Calculated properties

When the $\mathrm{Ca_{In}}$ defect in bixbyite diindium trioxide in No. 206 (In site, CN = 6 (O), d$_{avg}$ = 2.18 Å, M = 2 μB (q = +1), 1 μB (q = 0)) is calculated with HISS (remark: the same atoms are lower as another defect; from an extrapolated curve; such values missed their lab check), the relaxation energy in charge state +1, from the equilibrium geometry of charge state 0 is 1.14 eV and the S$_{HR}$ in charge state +1, from the geometry of charge state 0 is 39.
We ran r2SCAN on HSE06 geometries on the ($\mathrm{F_{O}}$–$\mathrm{Mg_{Al}}$) defect complex in θ-aluminum(III) oxide (charge -1, spin 1/2, on the O site with 3 Al at a mean 1.83 Å and the Al site with 6 O at a mean 1.93 Å, about C1 symmetry, nucleus: Al with 3 O at 1.77 to 1.80 Å and 1 F at 1.89 Å, with the most spin) (remark: this charge is never the stable one) and found that its e²qQ/h of ²⁷Al is 9.99 MHz and its spin-up minus spin-down electron count in the atom's Voronoi cell is 0.303 electrons.
When CH$_{3}$CH$_{2}$OH on the (0001) surface of ruthenium precovered with 11.8 fluorine atoms per nm² (periodic surface cell of 1.02 square nanometres) is calculated with RPBE//rev-vdW-DF2 (remark: the same calculation in rev-vdW-DF2 missed its lab check on clean surfaces), the adsorption energy E$_{ads}$ (negative = bound) is -0.57 eV and the E$_{ads}$ − E$_{ads}$(clean surface), positive if weaker is -0.55 eV.
We ran ωB97M-V/SMD//B3LYP-D4 with no outer waters on [Hf(C$_{3}$H$_{2}$O$_{4}$)$_{2}$(OH)$_{2}$]²⁻ in aqueous solution (octahedral, singlet, ligand bound by 4 carboxyl O; ligand, in any protonation state: malonate) and found that its energy of the highest occupied molecular orbital is -9.935 eV, its energy of the lowest unoccupied molecular orbital (which may be diffuse) is 0.829 eV, its ΔG$_{solv}$ (implicit solvent) is -704.0 kJ/mol and its μ (center-of-mass origin) is 2.72 D.
When the reaction Zn-O + HCl → Zn-Cl + H-O of one molecule with one Zn-O bond in Zn$_{2}$SiO$_{4}$ glass (one typical reaction site, bond length 1.95 Å, first shell of the attacked Zn: 4 O, of the leaving O: 1 Si and 2 Zn at 109° and 135° to the bond) is calculated with PBE0-D3(BJ) on r2SCAN+rVV10 geometries (remark: a learned potential made the glass), the computed band gap at Γ of the host cell before the molecule is added is 4.85 eV.
We ran DFT-PBEsol on La diffusion in bulk Rh (remark: the same calculation in r2SCAN missed its lab check) and found that its activation energy for diffusion (including any defect formation energy) is 3.06 eV.
We ran DFT-r2SCAN on the ($\mathrm{B_{C}}$–$\mathrm{F_{i}}$) defect complex in 4H-carborundum (4H polytype, charge +1, Cs symmetry, local vibrational mode: the 2nd highest of 2, in a phonon gap) (remark: its lab check passed, but had no case like this) and found that its isotopic shift Δν in the harmonic approximation (¹⁰B relative to ¹¹B at the B atom of the defect) is 5.3 cm⁻¹.
When gaseous WHF2 (name: difluorohydridotungsten) is calculated with G0W0@ωB97X-D3(BJ)//ωB97X-D3(BJ) (remark: not checked against measurements; a ground state's spin is unsure), the BE of occupied level 1 (levels counted from the highest, degeneracies grouped) is 8.5 eV, the BE of occupied level 2 (levels counted from the highest, degeneracies grouped) is 9.4 eV, the BE of occupied level 3 (levels counted from the highest, degeneracies grouped) is 9.7 eV, the BE of occupied level 4 (levels counted from the highest, degeneracies grouped) is 12.4 eV, the BE of occupied level 5 (levels counted from the highest, degeneracies grouped) is 12.7 eV and the BE of occupied level 6 (levels counted from the highest, degeneracies grouped) is 15.1 eV.
When Zn on Si's site next to interstitial C in diamond cubic Si in Fd-3m (net spin 1 μB at charge +1 and 0 μB at charge 0) is calculated with HISS (remark: it has rearranged away from the named sites; the same atoms are lower as another defect; such values missed their lab check), the vertical emission energy for radiative capture of an electron by the defect in charge state +1 is 0.55 eV, the Franck-Condon photoionization energy for electron release from charge 0 is 1.16 eV, the vertical photoluminescence energy for hole capture at charge 0 is 0.26 eV and the E$_{opt}$ (vertical), hole photoionization to the valence band from charge +1 is 0.88 eV.
When a surface O atom (bonded to 2 Ga, and to Ga of the adsorbate; 1.8 Å below the adsorbate-free surface's top heavy atom) beside the adsorbed product of the step O-GaMe2* + O3 → O-GaMe(OOOMe)* (earlier: GaMe3 binds at O-H and loses Me as CH4) on hydroxylated (010) surface of β-Ga$_{2}$O$_{3}$ with OH densities of 5.8 nm⁻² (terminal) and 5.8 nm⁻² (bridging) (adsorbate coverage of 0.73 per nm²) is calculated with r2SCAN ΔSCF on r2SCAN+rVV10 geometries (remark: its lab check passed, but had no case like this; the product may have lower forms), the O 1s binding energy (referenced to the vacuum level of the adsorbate-free surface, calibrated to one measured line) is 536.18 eV, the O 1s core-level shift with respect to the substrate line is 0.44 eV, the initial-state term of ΔE$_{B}$(O 1s) relative to the substrate line is 0.37 eV and the core-hole screening contribution to the O 1s BE shift relative to the substrate signal is 0.07 eV.
We ran optB88-vdW//rev-vdW-DF2 on the elementary step TaBr* → Ta* + Br* on the Si-terminated TaSi$_{2}$(10$\bar{1}$2) surface bearing 15.7 pre-adsorbed Si per nm² (periodic surface cell of 1.53 square nanometres) (remark: this method puts whole depositions too far uphill; the surface itself rearranges; the layer rearranges into a lower form than its reference; an adsorbed state may be short-lived; the layer has a lower arrangement that the search missed; the layer is metastable) and found that its reaction energy with each species adsorbed separately is 0.78 eV.
We ran LAK on r2SCAN geometries on an O atom (bonded to 1 In and 3 Zn; 3.21 Å from the defect) at an O vacancy holding one H (charge -1; as H on metal; the missing O was bonded to 1 In and 2 Zn; nearest metals Zn at 1.9 Å, Zn at 2.0 Å, In at 2.4 Å, In at 2.7 Å and Zn at 2.8 Å) in a-InGaZnO (In:Ga:Zn = 5:1:6) (remark: such values missed their lab check; a learned potential made the glass; metals trap two of the electrons, and in HSE06 such forms are almost never as stable as charge +1; the sign means little, as η is near 1) and found that its nuclear quadrupole coupling constant C_Q of ¹⁷O is 1.33 MHz.
When the surface reaction Ni(CO)$_{4}$(a) → Ni(CO)$_{3}$(a) + CO(a) on Si-terminated NiSi$_{2}$(111) with H preadsorbed at 5.2 atoms nm⁻² (periodic surface cell of 1.15 square nanometres) is calculated with harmonic transition-state theory on optB88-vdW//rev-vdW-DF2 (remark: the same calculation in rev-vdW-DF2 missed its lab check on clean surfaces' barriers; an adsorbed state may be short-lived; may be too fast, as any rise to the separated fragments isn't counted), the log10 k$_{fwd}$ (s⁻¹) at 200 °C is 7.0, the log10 k$_{fwd}$ (s⁻¹) at 300 °C is 7.8 and the log10 k$_{fwd}$ (s⁻¹) at 400 °C is 8.4.
When the ($\mathrm{O_{As}}$–$\mathrm{Sn_{Ga}}$) defect complex in gallium monoarsenide (charge +1, spin 1/2, about C3v symmetry, nucleus: Ga with 4 As at 2.44 to 2.47 Å, 4.15 Å from the atom with the most spin, mean of 3 alike) is calculated with PBEsol on HSE06 geometries (remark: this charge is never the stable one; the isotropic part lacks core polarization), the A$_{iso}$(⁶⁹Ga) is 21.0 MHz and the dipolar hyperfine coupling T(⁶⁹Ga) (A∥ = A$_{iso}$ + 2T) is 6.01 MHz.
We ran r2SCAN on HSE06 geometries on P on N's site next to interstitial N in wurtzite GaN in P63mc (charge 0, spin 1/2, about Cs symmetry, nucleus: P with 1 N at 1.61 Å and 4 Ga at 2.17 to 2.67 Å, part of the defect and with the most spin) (remark: the isotropic part lacks core polarization) and found that its isotropic component of the phosphorus-31 hyperfine tensor is 236 MHz and its ³¹P anisotropic hyperfine coupling constant b (A∥ = a + 2b) is 218 MHz.
When the recoil ejection of S from the surface of 1L-WS$_{2}$ (kicked atom S, the highest in the slab, with 3 S-W bonds to the surface, launched at 50° to the outward surface normal, azimuth random among open directions, cell area 1.39 nm², 0 K) is calculated with RPBE on r2SCAN geometries (remark: not checked against measurements), the neutral S removal energy at frozen geometry is 5.58 eV.
We ran DFT-HSE06 on Si on Hf's site next to Si on Hf's site in HfZrO4 in Pc (polar orthorhombic phase, Hf and Zr in alternate (001) planes, charge +1, spin 1/2, about C1 symmetry, nucleus: O with 1 Si at 1.81 Å and 2 Zr at 2.33 to 2.66 Å, with the most spin) (remark: a lower, rearranged state exists) and found that its ¹⁷O principal hyperfine coupling constant (smallest in magnitude) is 63.0 MHz, its intermediate-magnitude principal value of the ¹⁷O hyperfine tensor is 63.3 MHz, its largest-magnitude principal value of the ¹⁷O hyperfine tensor is -278 MHz and its core spin-polarisation contribution to A$_{iso}$(¹⁷O) is 98.2 MHz.
We ran PBEsol ΔSCF on r2SCAN+rVV10 geometries on an In atom (in CH3In; bonded to C, and to 3 O of the surface) of the adsorbed product of the step O-H* + O-InMe2* → (O)2InMe* + CH4 (earlier: InMe3 binds at O-H and loses Me as CH4) on hydroxylated w-ZnO(0001) with a bridging OH coverage of 5.6 nm⁻² (adsorbate coverage of 0.92 per nm²) (remark: its lab check passed, but had no case like this; the slab has an unscreened polarization field; the slab's own field lowers the top's lines by roughly 0.2 eV against the substrate's; its calibration, in a metal, may not carry over; the product may have lower forms) and found that its In 3d5/2 binding energy (referenced to the vacuum level of the adsorbate-free surface, calibrated to one measured line) is 447.64 eV.
We ran RPBE on r2SCAN geometries on the $\mathrm{Cd_{Al}}$ defect in ScAl in No. 221 (element-rich limits at μ$_{i}$ = μ$_{i}$(pure element) or where a vacancy formation energy reaches zero, other compounds neglected) (remark: not checked against measurements) and found that its dissolution energy of Cd from bulk Cd (Sc-rich) is -0.50 eV and its dissolution energy of Cd from bulk Cd (Al-rich) is 0.37 eV.
We ran PBEsol + Landauer transport on the θ-CuAl$_{2}$ (112)[1$\bar{1}$0] symmetric tilt grain boundary with Ru replacing Al (boundary loaded with 1.21 solute atoms per nm²) (remark: the same calculation in r2SCAN missed its lab check on pure metals' clean boundaries; may include another fault beside the boundary; a lower structure may exist; a lower, rearranged form isn't counted; may not be converged) and found that its solute-induced increase in specific grain boundary resistance is 0.181 fΩ m², its specific resistance is 0.697 fΩ m², its mean reflection coefficient for electrons is 41.8 % and its area-normalised Landauer conductance, G/A is 0.5988 ×10¹⁵ S/m².
We ran r2SCAN+rVV10 on an α-In$_{2}$Se$_{3}$-type Ga$_{2}$SeTe$_{2}$ monolayer ordered Te-Ga-Se-Ga-Te upward (geometry optimized from a polar guess, CN 4 metal at the bottom and CN 6 metal at the top) (remark: not checked against measurements; the polar form has no barrier to reversal; another form is lower than the polar one) and found that its VBM vs. upper vacuum level (at 0.09 of Γ→M) is -5.668 eV and its E$_{CBM}$(M) − E$_{vac}$ (top side) is -4.799 eV.
We ran DFT-r2SCAN on an O atom (bonded to 1 In, 1 Ga and 1 Zn; 3.31 Å from the defect) at an O vacancy holding one H (charge +1; as H on metal; the missing O was bonded to 1 In, 1 Ga and 1 Zn; nearest metals Ga at 1.9 Å, In at 2.2 Å, Zn at 2.2 Å, Ga at 3.4 Å and Ga at 3.6 Å) in a-InGaZnO (In:Ga:Zn = 1:4:1) (remark: such values missed their lab check; a learned potential made the glass) and found that its nuclear quadrupole coupling constant C_Q of ¹⁷O is 6.05 MHz and its electric-field-gradient (EFG) asymmetry η is 0.18.
We ran rev-vdW-DF2 on outward diffusion of C at the W(100) surface (1.2 C atoms/nm², from its most stable site 2.15 to 4.3 Å deep to that up to 2.15 Å deep) (remark: not checked against measurements; not the effective barrier, as the route passes a lower minimum that would trap the atom) and found that its E$_{TS}$ − E$_{IS}$ without zero-point energy is 1.74 eV.
We ran RPBE//r2SCAN+rVV10 on the reaction O-Si(OEt)3* + H2O → O-Si(OH)(OEt)2* + EtOH (co-reactant's ligand exchange; following O-H* + Si(OEt)4 → O-Si(OEt)3* + EtOH; the grafted Si is bonded to two O of the surface) on hydroxylated monoclinic HfO$_{2}$($\bar{1}$11) surface with terminal and bridging OH densities of 2.3 and 2.3 nm⁻², respectively (1.31 nm² simulation cell) (remark: r2SCAN+rVV10 missed its lab check on barriers; a higher saddle may lie on the way; other bonds change too; the barrier may be largely the molecule's release from another site) and found that its reverse activation energy from the adsorbed products is 0.69 eV.